Calculated properties

Calculations on La2RhIn8 [P4/mmm] with DFT-HSE06 (remark: doubtful: the average over energy may be far from the value at the Fermi level itself, and can even change the other way) yield a near-Fermi-level density of states (DOS, window half-width ≈ 0.4 eV) of 0.336 states/eV per atom. Calculations on hafnium indium carbide MAX phase with DFT-r2SCAN yield a near-Fermi-level density of states (DOS, window half-width ≈ 0.4 eV) of 0.250 states/eV per atom. Calculations on Ag5CuSn6 [R-3, #148] with AM05 yield a near-Fermi-level density of states (DOS, window half-width ≈ 0.4 eV) of 0.381 states/eV per atom. Calculations on Y2PdAs2 [P63mc] with r2SCAN-L yield a near-Fermi-level density of states (DOS, window half-width ≈ 0.4 eV) of 0.211 states/eV per atom.